Simulation summary

Formula; Space group; System; Functional; Remark; Result
methylated a-SiO2 slab modeling SiOCH, bearing 2.8 Si-CH3 groups and 1.4 OH groups per nm²; -; inhibitor layer of trimethoxy(propyl)silane (bound by Si(nPr)(OMe)3 + H* → SiC5H13O2* + CH4O), 1.45 nm² cell; r²SCAN+rVV10; "this method missed its lab check on layers' densities and losses; another form might fill its gaps; one patch of a glass that a learned potential made; the slab may have a lower form; this layer may not form"; saturation coverage (until sites run out or further molecules gain over 0.6 eV less than the first) 0.7 molecules per nm²
NbS; P-6m2; -; r2SCAN; not checked against measurements; "product ρλ of resistivity and mean free path (constant mean free path, along a) 9.73 ×10⁻¹⁶ Ω m²; product ρλ of resistivity and mean free path (constant mean free path, along c) 6.31 ×10⁻¹⁶ Ω m²; product ρλ of resistivity and mean free path (constant mean free path, averaged over directions) 8.24 ×10⁻¹⁶ Ω m²"
low-density a-InGaZnO4 (ρ = 5.24 g/cm³); -; "O atom (bonded to 2 In, 1 Ga and 1 Zn; to 1 In, 1 Ga and 1 Zn without the defect; 2.86 Å from the defect) at an O vacancy holding two H (charge 0; as two H on metals; the missing O was bonded to 2 Ga and 1 Zn; nearest metals Ga at 1.7 Å, Ga at 1.9 Å, Zn at 3.4 Å, In at 3.9 Å and Ga at 4.1 Å)"; r2SCAN; "not checked against measurements; a learned potential made the glass; with the core hole its sign may differ"; "initial-state O 1s binding-energy shift (relative to its element's mean in the defect-free film) 0.40 eV; initial-state O 1s binding-energy shift (relative to the same atom without the defect) 0.25 eV"
Ti substituting for Al at the (211) twin boundary in θ-CuAl2; -; 1.36 solute atoms per nm²; r2SCAN; may include another fault beside the boundary; "shortest Ti-Cu distance 2.66 Å; shortest Ti-Al distance 2.67 Å; Bader charge of the Ti solute 1.21 e; expansion normal to the boundary, relative to the clean one 0.02 Å"
monoclinic ZrO2; P21/c; Hg on Zr's site, net spin 1 μB at charge -1 and 0 μB at charge -2; HISS; "one charge is never the lowest (negative U); such values missed their lab check"; "vertical emission energy if radiative (electron capture at charge -1) 3.18 eV; vertical photoionization energy (electron release from charge -2) 5.35 eV"
H interstitial in 4:2:3 (In:Ga:Zn) amorphous In-Ga-Zn oxide; -; Fermi level at the conduction band minimum, against ½H2; HSE06 (relaxed in HSE06); "a learned potential made the glass; not checked against measurements; some of its traps are shallow in r2SCAN, and may ionise in a larger cell"; standard deviation over sites of the formation energy (charge -1) 0.43 eV
NiAl; Pm-3m; freestanding [111]-oriented nanowire, 0.85 nm in diameter,, 24 atoms per repeat, as Al12Ni12, 300 K, current along the wire; PBEsol on rescaled r²SCAN geometries; not checked against measurements; "ballistic conductance 7.49 G₀; ballistic conductance per cross-sectional area 1.02 ×10¹⁵ S/m²; ratio to the bulk's ballistic conductance per area 0.943; ratio to the bulk's conductivity (at the same constant relaxation time) 0.685"
bare (110) face of molybdenum; -; "reaction SiH3(NiPr2) → C6H16NSi* + H* (by C-H scission; SiH3(NiPr2) = (diisopropylamino)silane), 1.12 nm² cell"; RPBE//r²SCAN+rVV10; r2SCAN+rVV10 missed its lab check on barriers; "activation barrier (from the adsorbed state) 1.60 eV; transition-state energy (relative to the separated reactants) -0.18 eV"